According to DD-PBE0 on HSE06 geometries, C on As's site next to Ga on As's site in zinc-blende GaAs in F-43m (charge 0, spin 1/2, about Cs symmetry) (remark: probably depends on the cell's size) has a net spin on all the As atoms of 0.44 electrons, a net spin on all the C atoms of 0.00 electrons and a net spin on all the Ga atoms of 0.56 electrons.

According to DD-PBE0 on HSE06 geometries, As_N-Mn_Ga in GaN (q = -1, S = 5/2, approximately C_3v symmetry) has a net spin on all the As atoms of 0.06 electrons, a net spin on all the Ga atoms of 0.17 electrons, a net spin on all the Mn atoms of 4.41 electrons and a net spin on all the N atoms of 0.36 electrons.